Calculated properties

Ba(110)/Ta2C(01−12) (anti-CdI2 type) stack by r2SCAN+rVV10 → reversible work per unit area to separate the interface into two free surfaces 1.64 J/m², work of adhesion (limited to the metal's work of cohesion) 0.80 J/m², wetting angle θ 0 °, equilibrium interfacial distance d0 2.38 Å
Fd-3m SrPd2(110) on F-43m ZnSe(110) by r2SCAN+rVV10 → minimum interfacial distance 2.45 Å, interfacial dipole energy -2.29 eV
Fm-3m MgO(100) on Fm-3m PbSe(100) by r2SCAN+rVV10 → work per unit area to separate the interface into two free surfaces 0.49 J/m², minimum interfacial distance 3.06 Å, interfacial dipole energy 0.08 eV
tetragonal CuGaS2(110) on a cubic La2Hf2O7(110) substrate by r2SCAN+rVV10 with HSE06 band edges → barrier height for holes going from CuGaS2 to La2Hf2O7 2.18 eV, barrier height for electrons going from La2Hf2O7 to CuGaS2 -1.54 eV
orthorhombic Si2N2O(110)/orthorhombic GeAsSe(001) stack by r2SCAN+rVV10 → work per unit area to separate the interface into two free surfaces 0.71 J/m², minimum interfacial distance 2.47 Å, interfacial dipole energy 1.44 eV
ZrCu5 on top of GaN(10-10) by r2SCAN with HSE06 band edges (remark: this method failed its lab check) → electron Schottky barrier 0.58 eV, hole Schottky barrier 2.57 eV
Ag(001)/GaN(11−20) (wurtzite type) stack by r2SCAN+rVV10 with HSE06 band edges → electron Schottky barrier 1.24 eV [experiment: Ag on GaN: Schottky barrier for electrons 0.95 eV ((0001) face, laterally homogeneous, image-force corrected, I/V)]
crystalline Zr3AlC4 gate on a-ZrO2, with 2 O/nm² at the interface by r2SCAN (remark: a learned potential made the glass; this method failed its lab check) → EWF 3.348 eV